Simulation summary

## Cs2GeBr2F4 (I4/mmm)
a fit to the RPA's screening (on r2SCAN's bands) results
inverse screening length: 1.28 Å⁻¹

## Sr2Pt2In (No. 15)
r2SCAN results
width of the hyperbolic energy window: 0.00 eV
C* (CIE L*C*h): 4
CIELAB lightness: 78
redness (a*): 0.00
b*: 4
minimum ħω_p over polarizations: 2.01 eV

## Bi2I5Cl (P1)
HSE06 results
computed band-gap energy: 3.11 eV

## CsPb2Ta3O10 (No. 123), start: r²SCAN
GW (G0W0@r2SCAN) results
computed band-gap energy: 3.55 eV

## chromium(III) oxide chloride (CrOCl) (No. 59)
r2SCAN+U+rVV10 results
density: 3.62 g/cm³
E_hull (compound itself excluded from the hull): 24 meV per atom
experimental value: density 3.5 g/cm³

## TaIO2F4 (C2)
r2SCAN+D4 results
magnetic moment per atom: 0.00 μ_B/atom

## TlGa2VSe6 (No. 1)
r2SCAN+rVV10 results
wavenumber of the softest optical phonon: 20 1/cm
top of the phonon spectrum at Γ with the LO–TO correction applied: 393 1/cm
frequency ω for in-phase motion of thallium and its periodic copies: 28 1/cm

## Y4Ni2C5 (No. 25)
r2SCAN results
density: 5.67 g/cm³
E_hull (compound itself excluded from the hull): -2 meV per atom
cohesion energy: 6.28 eV per atom
N(EF): 0.24 per eV per atom

## VSbO5 (No. 11)
r2SCAN+rVV10 results
remark: or more
mh* along the heaviest direction: 50 m₀

## antimony telluride iodide (SbTeI) (No. 62)
an optimally tuned hybrid with spin-orbit coupling results
computed band-gap energy: 1.40 eV
experimental value: SbTeI (phase not stated): optical gap 1.25 eV (along c, E parallel to c)

## Pt4Al5Si3 (P-43m)
PBEsol results
average volume per atom: 16.4 A^3/atom

## Al3Ge5Si2As2 (No. 115)
PBEsol, Reuss's bound at 300 K results
PBEsol Reuss bulk modulus KR at 300 K: 69.5 GPa